Computed values

Compound & Symmetry & System & Functional & Remark & Result & expt. \\
\hline
AgGaSSe & Pc & - & rev-vdW-DF2 & doubtful: it includes the strain energy of another functional's geometry & enthalpy of mixing ΔH_mix from the Pna21 end members AgGaS2 and AgGaSe2 4.124 meV atom⁻¹ & - \\
PdTe2Zr6 & P-62m & (10-10) surface plane, film 20.0 angstroms in thickness & DFT-HSE06 & doubtful: it includes the strain energy of another functional's geometry & E_surf 1.4 J m⁻² & - \\
W4STe7 & Cm & - & r²SCAN+rVV10 & - & lattice constant a 28.91 Å; lattice constant b 3.488 Å; lattice constant c 6.038 Å & - \\
AuGa2Re & Pmma & - & MACE-MPA-0 (machine-learned potential) & doubtful: it relaxed to a cell whose proportions differ from the given one's by over 8% & volume per atom 16 Å3/atom & - \\
Ag2Pd5 & C2/c & (001) surface plane, film 7.1 angstroms in thickness & rev-vdW-DF2 & - & average DOS within approximately ±0.2 eV of the Fermi level 1.643 states/eV per atom & - \\
CoVO4 & C2/m & (001) surface, 5.9 Å film & PET-OMat-S (machine-learned potential) & - & E_surf 0.4 J m⁻² & - \\
GeSiSn2 & P-3m1 & (10-10) surface plane, d_slab = 11.0 Å, hydrogen termination & DFT-HSE06 & doubtful: it includes the strain energy of another functional's geometry & E_surf with the bulk solid and H2 molecules as reference states 0.040 J m⁻² & - \\
Ge6TaV2 & C222 & - & DFT-HSE06 & - & calculated bandgap 0.0 eV & - \\
fcc palladium & - & (311) surface plane, film 10.5 angstroms in thickness & OFR2 & doubtful: it includes the strain energy of another functional's geometry & E_surf 1.9 J m⁻² & Pd (fcc, Fm-3m): mean surface energy 2.1 J/m² \\
AgAl7Pt5Ru2 & Cm & Ge_Al defect (site 4 of 7), 1 out of 21 & DFT-r2SCAN & - & ΔE_sub 0.7 eV & - \\
Bi2CaIn2Sn & Pmc2_1 & (110) surface plane, film 8.6 angstroms in thickness & N12 & doubtful & average DOS within approximately ±0.2 eV of the Fermi level 0.205 states/eV per atom & - \\
Pd9Al2Bi & P4/mmm & neutral Pd vacancy (site 1 of 4), 48-atom cell, from the pure elements & DFT-PBEsol & - & defect formation enthalpy ΔH_f 0.7 eV & - \\